Simulation summary

Task: estimate the r2SCAN+rVV10 result for the reaction Si-N + HCl → Si-Cl + H-N of one molecule with one Si-N bond in amorphous SiOCN with 11% H (modelled as Si40O40N18C10H14) (at one 1.72 Å bond picked as typical, with the attacked Si bonded to 2 O and 2 N, and the leaving N to 3 Si at angles of 122° and 127° to the bond, in the product) (remark: the glass is a bond-switching model; the attacked bond doesn't fully break).
Answer: QTAIM charge of the attacked Si center 3.14 e, QTAIM charge of the leaving N atom -2.03 e, Bader charge of the molecule-derived Cl -0.73 e and Bader charge on the transferred H atom 0.48 e

Task: estimate the RPBE//rev-vdW-DF2 result for Ru(PF2)(PF3)2 adsorbed on the Ru(0001) surface (remark: the same calculation in rev-vdW-DF2 missed its lab check).
Answer: formation energy relative to Ru(s), HF(g), PH3(g) and H2(g) -5.04 eV

Q: What does r2SCAN meta-GGA give for Si at the Ru(0001)/TiN(111) coincidence interface with N-terminated TiN (one solute atom per 1.01 nm², matched at 16:13 surface cells, rotated by 13.9°, TiN strained by 0.3% and 0.3%) (remark: not checked against measurements; an idealized interface, with no sites tried inside the TiN)?
A: The solute free-surface segregation energy, Ru fracture surface vs bulk Ru substitutional site (negative if favourable) is -1.13 eV.

Task: estimate the B2GP-PLYP-D3(BJ)//ωB97X-D3(BJ) result for the gas-phase dissociative electron attachment e⁻ + TaF5(AsH3) → TaF4(AsH3) + F⁻ (remark: not checked against measurements).
Answer: reaction threshold energy from thermochemistry at 0 K 2.86 eV

Q: What does HSE06 ΔSCF on r2SCAN+rVV10 geometries give for a Si atom (in C3H9Si; bonded to 3 C, and to O of the surface) of the adsorbed product of the step O-H* + SiMe3Cl → O-SiMe3* + HCl on hydroxylated monoclinic HfO2(-111), with 2.3 terminal OH and 2.3 bridging OH per nm² (coverage 0.76 per nm²) (remark: not checked against measurements; the product may have lower forms)?
A: The Si 2p3/2 CLS (ref.: Si bonded to 3 C and 1 Cl in gas-phase TMSCl) is -1.54 eV.

Q: What does r2SCAN meta-GGA give for an O atom (bonded to 4 In; 2.67 Å from the defect) at an O vacancy holding two H (charge +2; as one H on metal and a hydroxyl; the missing O was bonded to 4 In; nearest metals In at 1.9 Å, In at 2.2 Å, In at 2.3 Å, In at 2.5 Å and In at 3.7 Å) in amorphous In2O3 (a-In2O3) (remark: such values missed their lab check; a learned potential made the glass)?
A: The C_Q(¹⁷O) is 3.15 MHz and the electric field gradient asymmetry parameter is 0.42.

Q: What does a collision-limit estimate on r2SCAN-D4//PBE0-D3(BJ) give for the gas-phase reaction RuCl → Ru + Cl (remark: not checked against measurements; spin-orbit coupling is treated only roughly)?
A: The log10 of the upper limit to the high-pressure-limit rate constant (s⁻¹) at 200 °C is -23.8, the log10 of the upper limit to the high-pressure-limit rate constant (s⁻¹) at 300 °C is -17.0 and the log10 of the upper limit to the high-pressure-limit rate constant (s⁻¹) at 400 °C is -12.3.

Q: What does HSE06 on r2SCAN geometries give for a Ga atom (bonded to 5 O; 2.11 Å from the defect) at an O vacancy holding two H (charge +2; as one H on metal and a hydroxyl; the missing O was bonded to 3 Ga; nearest metals Ga at 1.6 Å, Ga at 2.1 Å, Ga at 2.7 Å, Ga at 2.9 Å and In at 3.4 Å) in a-InGaZnO4 obtained at a quenching rate of 3 K ps⁻¹ (remark: such values missed their lab check; a learned potential made the glass; includes a lasting rearrangement of the glass)?
A: The gallium-71 quadrupolar coupling C_Q is 22.9 MHz.

Q: What does r2SCAN meta-GGA give for P21/c-Hf0.5Zr0.5O2 (clamped to the polar phase's (101) plane at +3% biaxial strain, in its own lowest orientation, one quasi-random Hf16Zr16O64 cell) (remark: not checked against measurements)?
A: The theoretical energy gap is 4.65 eV.

Task: estimate the r2SCAN+rVV10//rev-vdW-DF2 result for Mo(CO)3 on O-precovered Mo(110) (11.4 O/nm²) (1.75 nm² cell) (remark: the same calculation in rev-vdW-DF2 missed its lab check on clean surfaces; the layer rearranges into a higher form than its reference, and a lower one may exist; the layer has a lower arrangement that the search missed).
Answer: formation energy relative to Mo(s), CH4(g), H2O(g) and H2(g) 5.91 eV

Task: estimate the r2SCAN+rVV10 result for rutile-structured TiO2 with 4 fluorine substituted for oxygen and 1 missing titanium atom per 8 formula units (lowest arrangement found, stress-free, space group C2/m) (remark: not checked against measurements).
Answer: O contribution to the valence band maximum 0.92, F contribution to the valence band maximum 0.05, normalized projection of the CBM onto Ti atoms 0.94 and normalized projection of the CBM onto O atoms 0.05

Q: What does r2SCAN meta-GGA give for h-BN-like bulk GaN (layers kept flat) with 6.25% of the cations replaced by Be and 2.08% of the N atoms removed for charge compensation (stress-free, one quasi-random Ga45Be3N47 cell) (remark: not checked against measurements)?
A: The lattice constant a is 3.287 angstrom and the lattice constant c is 4.713 angstrom.

Q: What does r2SCAN+rVV10 give for InMe3 adsorbed on Si0.5Ge0.5(100)-(2×1), with one H on each dimer atom (coverage 0.82 per nm², reacted: split into InCH3 (on Ge) and 2 × CH3 (on Si), 2 In-C bonds opened) (remark: not checked against measurements; one random arrangement of the alloy; other products may be lower)?
A: The reactive adsorption energy relative to the gas-phase molecule (negative = exothermic) is -0.97 eV.

Q: What does r2SCAN meta-GGA give for regular In–O bond near the interface between amorphous In3GaZn2O8 and amorphous Al2O3 on top of it (3.3 Å into the amorphous In3GaZn2O8 from interface 2, total charge 0, reaction: among the atoms of In-O + HF, a step that breaks Zn-O and O-H and forms Zn-O, Zn-O and O-H) (remark: one path at one site in one model; a more direct path may be much lower; not checked against measurements)?
A: The ETS − E(site⁰) − E(HF, gas) is 0.25 eV.

Q: What does PBEsol on HSE06 geometries give for Al on the Si site paired with F on the O site in alpha-quartz SiO2 (charge -1, spin 1/2, about C1 symmetry, nucleus: O with 2 Si at 1.61 to 1.65 Å, 1.65 Å from the atom with the most spin) (remark: this charge is never the stable one)?
A: The ¹⁷O A_iso is -80.9 MHz, the ¹⁷O dipolar hyperfine coupling T (A∥ = a_iso + 2T) is -16.4 MHz, the ¹⁷O quadrupole coupling constant is -4.26 MHz and the integrated spin magnetization in the atom's Voronoi volume is 0.109 electrons.

Task: estimate the rev-vdW-DF2 result for a 6-atom Nb cluster on monolayer MoS2 (lowest form found, unreacted with the surface) (remark: the same calculation in r2SCAN+rVV10 missed its lab check).
Answer: average adatom–adatom binding energy per atom of the cluster, isolated-adatom reference (positive = attractive) 2.34 eV and E_f/atom, referenced to the bulk metal 2.05 eV

Task: estimate the transition-state theory on rev-vdW-DF2//r2SCAN+rVV10 result for the reaction [C2H3O2]* + Ru(PhEt)(Et-chd) → [C2H3O2]Ru(PhEt)* + Et-chd (Ru(PhEt)(Et-chd) = (1-ethyl-1,4-cyclohexadiene)(ethylbenzene)ruthenium) at a full inhibitor layer of acetic acid (bound by AcOH → C2H3O2* + ½ H2; 5.6 per nm²) on bare TiN(100) (1.78 nm² cell, gas at 10 Pa) (remark: not checked against measurements; from a constrained structure, not a true saddle; its electronic state is in doubt; with estimated vibrations).
Answer: log10 of the forward rate constant from the adsorbed state (s⁻¹) at 250 °C -36.9

Task: estimate the r2SCAN + transition-state theory with r2SCAN vibrations result for VSi2 (P6222) (stoichiometric crystal) (remark: this method missed its lab check on diffusion in compounds; leaves out a mechanism that could be faster; a lower path may exist; uses lower magnetic states in which it wasn't relaxed).
Answer: activation energy for net-transport (non-tracer) diffusion of whole formula units along the c axis at 300 °C 6.87 eV, log10[Df.u. (cm² s⁻¹)] for net mass transport, not tracer diffusion, at 100 °C, ∥ c -90.6, log10[Df.u. (cm² s⁻¹)] for net mass transport, not tracer diffusion, at 300 °C, ∥ c -58.2, log10[Df.u. (cm² s⁻¹)] for net mass transport, not tracer diffusion, at 400 °C, ∥ c -49.3, frequency factor D0 for net mass transport of complete formula units along [001], not tracer diffusion 100 cm²/s and ΔV* of the net-transport diffusivity of whole formula units (not tracer), along c 1.28 atomic volumes

Task: estimate the r2SCAN + a Boltzmann size-effect model result for phi-AgIn2 ((101) top surface, current in that plane and perpendicular to [11-1], single crystal with fully diffuse surfaces) (remark: not checked against measurements; its bulk resistivity comes from a calculation that missed its lab check).
Answer: square-wire resistivity at 295 K and 5 nm linewidth 29.4 micro-ohm cm, square-wire resistivity at 295 K and 10 nm linewidth 21.0 micro-ohm cm and square-wire resistivity at 295 K and 20 nm linewidth 16.8 micro-ohm cm

Q: What does r2SCAN on HSE06 geometries give for Mg on Hf's site in HfZrO4 (Pc) (polar orthorhombic phase, Hf and Zr in alternate (001) planes, charge -1, spin 1/2, about C1 symmetry, nucleus: O with 1 Hf at 1.99 Å, 1 Zr at 2.08 Å and 1 Mg at 2.16 Å, 2.67 Å from the atom with the most spin)?
A: The ¹⁷O quadrupole coupling constant is -0.74 MHz and the integrated spin magnetization in the atom's Voronoi volume is 0.059 electrons.

Q: What does LC-ωPBE-D3(BJ)/SMD//B3LYP-D4 give for the aqueous oxidation of the Ge-H bond of Ge(GeH3)2(SiH3)-H (a cluster model of SiGe) by HO2⁻ (3 further explicit waters, etchant at 1 mol/L, one-step oxidation) (remark: this method missed its lab check)?
A: The free energy of the pre-reaction complex with respect to the isolated reactants at 25 °C is 12.1 kJ mol⁻¹, the Gibbs free energy of the transition state (Ge–O and H–O formation, Ge–H and O–O cleavage) relative to the separated reactants at 25 °C is 149.9 kJ mol⁻¹ and the G(product complex) − G(separated reactants) at 25 °C is -330.4 kJ mol⁻¹.

Q: What does TASK on r2SCAN geometries give for the F-43m InP host with silicon incorporated at 1.56% of the phosphorus lattice positions (3.1×10²⁰ cm⁻³) (periodic array of neutral dopants, at the undoped r2SCAN+rVV10 lattice, no spin-orbit coupling) (remark: the same calculation in HSE06 missed its lab check)?
A: The theoretical host band gap change from the same number of free holes alone (jellium countercharge, no dopant atoms) is 0.007 eV, the increase in the absorption threshold energy on adding the same number of holes to the undoped host in jellium is 0.220 eV, the hole optical mass in the jellium-doped pure host at equal carrier density is 0.488 mₑ and the unscreened plasma energy of the undoped host at the same hole concentration with a jellium background is 0.931 eV.

Q: What does r2SCAN+rVV10 give for one CH4 molecule in non-crystalline Si4O5N2 (at one cell's bottleneck, in a ring of 6 Si, 3 N and 3 O atoms, centred 1.97 Å from the nearest atom of the undisturbed glass, closest contact H to O 1.89 Å, at the transition state) (remark: a learned potential made the glass)?
A: The highest harmonic frequency from the guest-only partial Hessian is 3460 cm^-1, the 2nd highest harmonic frequency of the guest (host atoms fixed) is 3380 cm^-1, the 3rd highest harmonic frequency of the guest (host atoms fixed) is 3180 cm^-1, the guest harm. vib. freq. (4th highest, glass fixed) is 3030 cm^-1, the guest harm. vib. freq. (5th highest, glass fixed) is 1590 cm^-1 and the guest harm. vib. freq. (6th highest, glass fixed) is 1570 cm^-1.

Q: What does LC-ωPBE-D3(BJ)/SMD//B3LYP-D4 give for H3O⁺-mediated Si–N hydrolysis in the SiN_x cluster model Si(NH2)3-NHSiH3 in aqueous acid (3 further explicit waters, etchant at 1 mol/L, associative path) (remark: this method missed its lab check)?
A: The free energy of the pre-reaction complex with respect to the isolated reactants at 25 °C is -26.4 kJ mol⁻¹, the ΔG‡(TS1) vs. separated reactants (Si–O formation, 25 °C) is -4.1 kJ mol⁻¹, the relative free energy ΔG of the adduct IM1 at 25 °C (separated reactants taken as zero) is -24.5 kJ mol⁻¹, the Gibbs free energy change from the isolated reactants to the second transition state (involving 3 H transfers) at 25 °C is -5.2 kJ mol⁻¹, the free energy of intermediate 2 (an adduct) with respect to the isolated reactants at 25 °C is -77.4 kJ mol⁻¹ and the ΔG‡ for Si-O bond formation via TS3 measured from the separated reactants at 25 °C is -22.8 kJ mol⁻¹.

Q: What does r2SCAN meta-GGA give for a Rh substitutional in Ge (at the measured lattice, charge +1)?
A: The Ge Bader charge averaged over 4 atoms located 2.4 Å from the center of the defect is 0.12 e, the Ge Bader charge averaged over 3 atoms located 3.9 Å from the center of the defect is -0.01 e and the Ge Bader charge averaged over 8 atoms located 4.0 Å from the center of the defect is 0.00 e.

Task: estimate the scalar-relativistic CCSD(T) result for the isolated neutral Si–Nb diatomic system (lowest electronic state found, relative to the separate atoms) (remark: not checked against measurements).
Answer: two-body interaction energy at 0.25 Å separation 6477.5 eV, two-body interaction energy at 0.3 Å separation 4224.6 eV, two-body interaction energy at 0.35 Å separation 2915.4 eV, two-body interaction energy at 0.4 Å separation 2102.5 eV, two-body interaction energy at 0.45 Å separation 1536.4 eV and two-body interaction energy at 0.5 Å separation 1119.4 eV

Task: estimate the transition-state theory with Eckart tunneling on CCSD(T)//ωB97X-D3(BJ) result for the gas-phase oxidative addition RhH(CO)3 + H2O → RhH2(OH)(CO)3 (remark: the same calculation in ωB97M-V missed its lab check on rates; may be far slower at low pressure; its basis overbinds saddles with such heavy atoms, so the barrier is probably too low).
Answer: log10(k∞/cm³ molecule⁻¹ s⁻¹) at 100 °C -34.6, log10(k∞/cm³ molecule⁻¹ s⁻¹) at 200 °C -30.1, log10(k∞/cm³ molecule⁻¹ s⁻¹) at 300 °C -27.1 and log10(k∞/cm³ molecule⁻¹ s⁻¹) at 400 °C -25.0

Task: estimate the RPBE//rev-vdW-DF2 result for Ta(CH3O)2 on Al-terminated Al3Ta(110) (remark: the same calculation in rev-vdW-DF2 missed its lab check).
Answer: formation energy relative to Ta(s), CH4(g), H2O(g) and H2(g) 1.53 eV

Task: estimate the r2SCAN+rVV10 result for a top Sn atom (originally bonded to 5 O and 1 F) carrying 2 HCOO (the surface has 2 F fewer) on fluorinated rutile SnO2(110) surface with F coverage of 9.3 nm⁻² (1.29 nm² cell) (remark: a state may be metastable; sensitive to the slab's thickness).
Answer: QTAIM charge of the Sn atom 2.62 e, Q_Bader(ligands, total) -1.26 e, outward movement of the Sn atom 0.13 angstrom, minimum bond length of the Sn atom to the surface 2.06 angstrom and number of surface atoms still bonded to the Sn atom 5

Q: What does LAK on r2SCAN geometries give for an O atom (of a hydroxyl; neighbours Zn at 2.05 Å (which has 4 O), Zn at 2.09 Å (4 O), Zn at 2.13 Å (5 O); H at 0.968 Å; 0.97 Å from the defect) at interstitial H (charge +1; as a hydroxyl; nearest metals Zn at 2.3 Å, Zn at 2.4 Å, Zn at 2.5 Å, Zn at 2.6 Å and Zn at 2.7 Å) in amorphous In-Zn oxide (In:Zn = 1:3) (remark: such values missed their lab check; a learned potential made the glass)?
A: The C_Q(¹⁷O) is -6.59 MHz and the electric field gradient asymmetry parameter is 0.31.

Task: estimate the scalar-relativistic r2SCAN result for the isolated neutral Sn–Pt diatomic system (lowest electronic state found, relative to the separate atoms) (remark: not checked against measurements; lacks spin-orbit coupling, which matters here).
Answer: two-body interaction energy at 1.1 Å separation 199.9 eV, two-body interaction energy at 1.2 Å separation 128.8 eV, two-body interaction energy at 1.3 Å separation 83.02 eV, two-body interaction energy at 1.4 Å separation 52.33 eV, two-body interaction energy at 1.5 Å separation 31.78 eV and two-body interaction energy at 1.6 Å separation 18.20 eV

Q: What does r2SCAN meta-GGA give for Pb on Si's site in diamond cubic Si (Fd-3m) (neutral)?
A: The Pb off-site displacement Δr is 0.00 angstrom.